Calculated properties

At the DFT (r2SCAN) level, NaMg6AlGe3O13(OH)F (P-1) shows a volume of 11 Å³/atom.